DFT results

- Sc3HfAg4 [I4/mmm], I4/mmm order with 50% unlike pairs: AM05 (remark: doubtful: it includes the strain energy of another functional's geometry) configurational energy (P4/mmm ordering taken as zero) 6.754 meV per atom
- Ca1 S2 Sn1 [Fd-3m]: mBEEF (remark: doubtful: it includes the strain energy of another functional's geometry) configurational energy (P4/mmm ordering taken as zero) 46.97 meV per atom
- Hf1 Mn2 Ni9 [I4/mmm], I4/mmm-ordered, unlike-pair fraction 67%: DFT (PBEsol) configurational energy (P4/mmm ordering taken as zero) 9.817 meV per atom, Hill-averaged Poisson ratio 0.291, longitudinal sound velocity vl (polycrystalline) 5.796 km s⁻¹, transverse elastic wave velocity in the polycrystal 3.145 km s⁻¹, elastic Debye temperature θD 465.0 K